Crystal & Space group & Method & Remark & Formation energy [eV per atom] \\
\hline
trigonal Fe$_3$Co$_4$Ni$_2$Sn$_3$ & P$\bar{3}$m1 & LDA & doubtful: it includes the strain energy of another functional's geometry & 0.0 \\
SrHfNi2Sb2 & R3m & SevenNet-0 (machine-learned potential) & - & -0.7 \\
Ag2Ga2SSe3 & P3m1 & PBE+D3(BJ) & - & -0.1 \\
AgLi7O4 & R-3m & LDA & doubtful: it includes the strain energy of another functional's geometry & -1.6 \\
cubic Ba$_2$ZrHfO$_6$ & Fm$\bar{3}$m & GGA-PBEsol & - & -3.4 \\
tetragonal MoOS & P4/nmm & LDA & - & -1.1 \\
Sr2SnRuO6 & I4/m & GGA-PBEsol & - & -2.0 \\
trigonal Hf$_3$Ti$_3$Al$_6$C$_{10}$ & P$\bar{3}$m1 & AM05 & doubtful: it includes the strain energy of another functional's geometry & -0.5 \\